## rhombohedral ZrVMn4 intermetallic [R3m]
r²SCAN results
electrons per atom (filled shells, Zr 4d): 3.3
band centre from the Fermi level (filled shells, Zr 4d): -2.14 eV
electrons per atom (filled shells, V 3d): 3.8
band centre from the Fermi level (filled shells, V 3d): -1.70 eV
electrons per atom (filled shells, Mn 3d): 5.7
band centre from the Fermi level (filled shells, Mn 3d): -2.89 eV

## monoclinic La2Au2Al intermetallic [C2/m]
r²SCAN results
remark: metallic, and in good metals electrons carry most of the heat
bulk over shear modulus: 4.13
longitudinal sound speed: 3.20 km/s
transverse sound speed: 1.37 km/s
mean sound speed: 1.55 km/s
Debye temperature: 157 K
minimum lattice thermal conductivity: 0.38 W/(m K)